Calculated properties

As measured, AlAs (F-43m) has a smallest direct gap of 2.95 eV (zincblende, 300 K). Within r²SCAN, AlAs is found to have a calculated smallest direct gap of 2.637 eV.
Measurements on ZrO2 (tetragonal, P42/nmc) find a smallest direct gap of 5.87 eV (film, nanostructure, 5 nm layers in Al2O3 nanolaminate, Al2O3 absorption subtracted, optical transmission and reflection). Within GGA-PBE, ZrO2 [No. 137] (-2.4% biaxial strain in the (001) plane) is found to have a calculated smallest direct gap of 4.312 eV.
Within HSEsol, BaSeO3 [No. 11] (on the lattice of SrSeO3) is found to have a calculated smallest direct gap of 4.896 eV.
Within PW91, Y3BePS4 [No. 215] (-3% biaxial strain in the (001) plane) is found to have a calculated smallest direct gap of 1.516 eV.